LiGaTe$_2$ (R3m, no. 160) by PBE+D3(BJ) (remark: doubtful) → density of states within about 0.2 eV of the Fermi level 0.039 states/eV per atom
fcc Ni by AM05 → bulk modulus 227 GPa [observed: bulk modulus 180 GPa (fcc, approximate value)]